Simulation summary

Crystal & Symmetry & Method & Remark & Result \\
\hline
TlHgInCl6 & P312 & LDA & doubtful: it relaxed to a cell whose proportions differ from the given one's by over 8% & volume 27.6 Å^3/atom \\
Ga5Al2As7 & Imm2 & HISS & - & calculated widest band gap in the vicinity of the Fermi level 2.100 eV; calculated E_gap (HOMO-LUMO) 2.100 eV \\